Computed values

According to r2SCAN, tetragonal PbSnO₂S [I4mm, #107] has a near-Fermi-level density of states (DOS, window half-width ≈ 0.2 eV) of 0.312 states/eV per atom. At the WC level, LiPd [P-6m2] shows a near-Fermi-level density of states (DOS, window half-width ≈ 0.2 eV) of 0.312 states/eV per atom, an average band velocity magnitude at E_F of 7.607 10⁵ m/s, a G_VRH of 37.06 GPa, a Young's modulus (Voigt–Reuss–Hill average) of 97.99 GPa, an elastic stiffness constant C11 of 186.7 GPa and an elastic stiffness constant C12 of 96.10 GPa. According to PBEsol, cubic Cu₂NiAl [Fm3̄m, #225] (at p = 6 GPa) has a near-Fermi-level density of states (DOS, window half-width ≈ 0.2 eV) of 0.391 states/eV per atom and an average band velocity magnitude at E_F of 8.227 10⁵ m/s. According to PBE+SOC, white tin (tin) ((001) plane strained biaxially by +3%, remaining dimensions unchanged) has a near-Fermi-level density of states (DOS, window half-width ≈ 0.2 eV) of 0.545 states/eV per atom and an average band velocity magnitude at E_F of 11.68 10⁵ m/s.